DFT results

- CsNa2OCl [P4/mbm]: DFT (PBEsol) E_form -1.4 eV per atom
- Cu4RuAl5 [P4/mmm]: AM05 E_form -0.3 eV per atom
- RuWO4 [I41md]: mBEEF E_form -1.7 eV per atom
- MgCd3S2Se2 [Fmm2]: HSE06 hybrid DFT E_form -0.9 eV per atom
- NiAg5In4 intermetallic [C2/m]: PET-OMat-S (machine-learned potential) E_form 0.0 eV per atom
- Pt3In7 intermetallic [Im-3m]: DFT (PBEsol) E_form -0.4 eV per atom
- Fe3Rh5 intermetallic [P4/mmm]: PET-OMat-S (machine-learned potential) E_form 0.0 eV per atom
- Ca2Zn4S5Te [P3]: PET-OMAD-S (machine-learned potential) E_form -1.1 eV per atom
- Zr2ScCo3 intermetallic [Immm]: RPA@r2SCAN E_form -0.2 eV per atom
- TiPt2SSe5 [P3m1]: DFT-LDA (remark: doubtful: it includes the strain energy of another functional's geometry) E_form -0.6 eV per atom
- Sr3ZrTiRuO9 [Amm2]: HSE06 hybrid DFT (remark: doubtful: it includes the strain energy of another functional's geometry) E_form -2.8 eV per atom
- Ag3AuIn5Sn3 [Cm]: SevenNet-0 (machine-learned potential) E_form -0.1 eV per atom
- Ca4SbSe2Cl [I4/mmm]: BLYP E_form -1.9 eV per atom
- copper magnesium chloride (Cu2MgCl4) [I-42m]: MACE-MPA-0 (machine-learned potential) E_form -1.1 eV per atom
- barium tin copper selenide (BaSnCuSe3) [P2_1/m]: AM05 (remark: doubtful: it includes the strain energy of another functional's geometry) E_form -0.9 eV per atom
- InNbCN [P-6m2]: TPSS (remark: doubtful: it includes the strain energy of another functional's geometry) E_form 0.1 eV per atom
- bismuth ruthenium scandium oxide (Bi3RuSc2O9) [P-3m1]: r2SCAN meta-GGA E_form -1.8 eV per atom
- Fe3Pt12Cu intermetallic [P4/mmm]: r2SCAN+rVV10 (remark: not the ground state) E_form -0.3 eV per atom
- MoAg2Co intermetallic [Cmcm]: MACE-MPA-0 (machine-learned potential) E_form 0.5 eV per atom
- Sr2CuFeO3Se [P4/nmm]: DFT (PBEsol) E_form -1.8 eV per atom
- TiNbCo4Ag2 intermetallic [P-4m2]: DFT (PBEsol) E_form 0.1 eV per atom
- Cd3S2Se [P6_3mc]: vdW-DF3-opt1 (remark: doubtful: it includes the strain energy of another functional's geometry) E_form -0.7 eV per atom
- K2CdZnF6 [Fm-3m]: HSE06 hybrid DFT E_form -2.6 eV per atom
- Rb2InAsBr6 [R-3]: DFT (PBEsol) E_form -1.2 eV per atom
- HfPtO4 [Cmmm], started as P2/m: RPA@r2SCAN E_form -2.1 eV per atom
- molybdenum monocarbide (MoC) [P6_3/mmc]: r2SCAN meta-GGA E_form 0.0 eV per atom; vs observed: MoC (phase not stated): formation enthalpy = -8.368 kJ/mol, or -0.04336 eV/atom (298 K)
- strontium magnesium phosphide (SrMg2P2) [I4/mmm]: MACE-MPA-0 (machine-learned potential) E_form -0.8 eV per atom
- strontium lead copper oxide (Sr3PbCu2O6) [P-1], P-1 chemical order, 39% hetero-pairs: SevenNet-l3i5 (machine-learned potential) E_form -1.8 eV per atom
- LiSc4Ir2 intermetallic [R-3m]: DFT (PBEsol) E_form -0.7 eV per atom
- Ga2TeS [P3m1], P3m1 chemical order, 17% hetero-pairs: PET-OMAD-S+D3(BJ) (machine-learned potential) E_form -0.4 eV per atom
- HfCu4Cd intermetallic [F-43m]: DFT-LDA E_form -0.2 eV per atom
- TiNbWRu3 intermetallic [P4mm]: TM E_form -0.2 eV per atom